DFT results

Task: estimate the LC-ωPBE-D3(BJ)/SMD//B3LYP-D4 with no outer waters result for the aqueous equilibrium [Cd(H2O)7]²⁺ + C2H4O7P2⁴⁻ ⇌ [Cd(C2H4O7P2)(H2O)4]²⁻ + 3 H2O (ligand, in any protonation state: 1-hydroxyethane-1,1-diphosphonate) (remark: the same calculation in ωB97M-V/SMD missed its lab check; the method's mean absolute error on like measurements is 8.8 log units).
Answer: log10 of the binding constant at 25 °C 28.7

Task: estimate the r2SCAN+rVV10 result for the reaction SiH3Me → SiH2Me* + H* (SiH3Me = methylsilane) on amorphous Al2O3 with 7.2 OH per nm² (1.11 nm² cell) (remark: not checked against measurements; one patch of a glass that a learned potential made; the slab has a lower form).
Answer: reaction energy (from the separated reactants to the adsorbed products) 0.31 eV

Task: estimate the r2SCAN meta-GGA result for an O atom (of a hydroxyl; neighbours Zn at 2.01 Å (which has 4 O), Zn at 2.09 Å (5 O), In at 2.21 Å (6 O); H at 0.974 Å; 0.97 Å from the defect) at interstitial H (charge +1; as a hydroxyl; nearest metals Zn at 2.3 Å, Zn at 2.5 Å, Zn at 2.5 Å, In at 2.6 Å and Ga at 2.7 Å) in amorphous In-Ga-Zn-O (In:Ga:Zn = 1:1:4) (remark: not checked against measurements; a learned potential made the glass; without the cell's charged background, about 0.2 eV higher per unit of positive charge; with the core hole its sign may differ).
Answer: initial-state O 1s binding-energy shift (relative to its element's mean in the defect-free film) 1.26 eV and initial-state O 1s binding-energy shift (relative to the same atom without the defect) 1.18 eV

Q: What does r2SCAN meta-GGA give for (111) cleavage of cubic carbon (C) (space group Fd-3m) (cut between atomic planes 1.54 Å apart)?
A: The rigid separation energy (at a rigid opening of 0.15 Å) is 0.614 J/m², the rigid separation energy (at a rigid opening of 0.3 Å) is 1.936 J/m², the rigid separation energy (at a rigid opening of 0.45 Å) is 3.501 J/m², the rigid separation energy (at a rigid opening of 0.6 Å) is 5.087 J/m², the rigid separation energy (at a rigid opening of 0.8 Å) is 7.064 J/m² and the rigid separation energy (at a rigid opening of 1.05 Å) is 9.100 J/m².